beta-Si3N4 in P63/m, C on N's site, 2c (on the threefold axis) N site, charge -1, no free-carrier scattering, 1e20 defects/cm³ by r2SCAN + T-matrix and Boltzmann transport (remark: this method missed its lab check on dopants that give free carriers; the defect's scattering is probably a little low; the change in the bonds probably reaches beyond the atoms calculated; this method makes the pure crystal's conductivity far too high) → mean defect scattering rate of 2 THz phonons 0.090 ns⁻¹, mean defect scattering rate of 3 THz phonons 0.66 ns⁻¹, mean defect scattering rate of 4 THz phonons 1.7 ns⁻¹, mean defect scattering rate of 6 THz phonons 18 ns⁻¹, mean defect scattering rate of 8 THz phonons 23 ns⁻¹, mean defect scattering rate of 12 THz phonons 21 ns⁻¹
clean distorted cubic TaN(100) surface with an adsorbed Pt_3 cluster, most stable configuration found, no reaction with the surface by RPBE (remark: the same calculation in r2SCAN+rVV10 missed its lab check; a soft, vacancy-free slab, unlike the real crystal) → Eb = [n E_adatom/slab − E_cluster/slab − (n − 1) E_slab]/n 0.39 eV, excess energy per atom relative to the bulk metal 0.23 eV, cohesive energy per atom of the adsorbed cluster, including its bonding to the surface, vs. free atoms (positive = bound) 4.60 eV
amorphous indium gallium zinc oxide with an atomic ratio of In:Ga:Zn = 1:3:2, 12 In atoms, quenched, defect-free, sample ID 4 by r2SCAN with semicore states (remark: such values missed their lab check, which had only other elements; a learned potential made the glass) → all-site mean magnitude of C_Q (e²qQ/h) for ¹¹⁵In 216 MHz, magnitude of the ¹¹⁵In quadrupole coupling constant C_Q averaged over the 7 atoms with 5 O nearest neighbors 214 MHz, magnitude of the ¹¹⁵In quadrupole coupling constant C_Q averaged over the 5 atoms with 6 O nearest neighbors 218 MHz
bare W(110), reaction Si2Cl6 → Si(SiCl3)Cl2* + Cl* at a full inhibitor layer of (dimethylamino)trimethylsilane (bound by SiMe3(NMe2) → SiC5H14N* + ½ H2; 2.0 per nm²), 1.48 nm² cell, gas at 10 Pa by transition-state theory on rev-vdW-DF2//r2SCAN+rVV10 (remark: not checked against measurements; from a constrained structure, not a true saddle; other bonds change too; the inhibitors move aside, over an unknown barrier; the top may be a constrained point on the way into the layer; with estimated vibrations) → log10 of the site-normalized net reaction rate in s⁻¹ at 250 °C, with competing channels neglected -7.7, log10 of the site-normalized net reaction rate in s⁻¹ at 400 °C, with competing channels neglected -6.2, log10 of the site-normalized net reaction rate in s⁻¹ at 550 °C, with competing channels neglected -5.2